DFT results

Calculations on MoO2Cl2 on hydroxylated β-Ga2O3(010) with 5.8 nm⁻² terminal and 5.8 nm⁻² bridging OH (0.73 intact molecules per nm²) with ωB97M-V//r2SCAN+rVV10 (remark: not checked against measurements) yield an adsorption energy (negative if bound) of -1.71 eV.
Calculations on AlMeCl2 adsorbed on amorphous SiO2 with 4.1 OH per nm² (0.69 intact molecules per nm²) with ωB97M-V//r2SCAN+rVV10 (remark: the same calculation in r2SCAN+rVV10 missed its lab check; one small patch, and a learned potential made the glass; counts from the monomer, though the vapour can be largely dimers; the surface is metastable, as it has a lower form) yield an adsorption energy (negative if bound) of -1.64 eV.
With HSE06-D3//r2SCAN+rVV10, we obtain for adsorption system of CN on hydroxylated Al2O3(0001) (α phase), 15.3 bridging OH nm^-2 (0.73 intact molecules per nm²) (remark: not checked against measurements) an adsorption energy (negative if bound) of -1.19 eV.
Calculations on NH3 on the Si(100)-(2×1):F surface, one F on every dimer atom (0.85 intact molecules per nm²) with RPA@PBEsol//r2SCAN+rVV10 (remark: not checked against measurements) yield an adsorption energy (negative if bound) of -0.45 eV.
With optB88-vdW//rev-vdW-DF2, we obtain for SiH4 adsorbed on Mo(110) precovered with 4.5 N(CH3)2 per nm² (1.12 nm² cell) (remark: the same calculation in rev-vdW-DF2 missed its lab check on clean surfaces; the layer rearranges into a higher form than its reference, and a lower one may exist; an adsorbed state may be short-lived; it may split as it lands) an adsorption energy (negative if bound) of -0.86 eV and a change in adsorption energy from the clean surface (positive if weaker) of 1.40 eV.
With rev-vdW-DF2//r2SCAN+rVV10, we obtain for benzotriazole adsorbed on bare monoclinic ZrO2(-111) (0.75 intact molecules per nm²) an adsorption energy (negative if bound) of -1.50 eV.
With RPBE-D3//r2SCAN+rVV10, we obtain for Ga(NMe2)3 adsorbed on hydroxylated bixbyite In2O3(111), with 3.4 bridging OH per nm² (0.56 intact molecules per nm²) (remark: not checked against measurements; counts from the monomer, though the vapour can be largely dimers; a bond of the surface opens) an adsorption energy (negative if bound) of -2.11 eV.
With r2SCAN+rVV10, we obtain for amorphous Si3N4 with 4.3 F and 4.3 NH per nm², with adsorbed H2S (0.86 intact molecules per nm²) (remark: not checked against measurements; one small patch, and a learned potential made the glass; the surface is metastable, as it has a lower form) an adsorption energy (negative if bound) of -0.42 eV.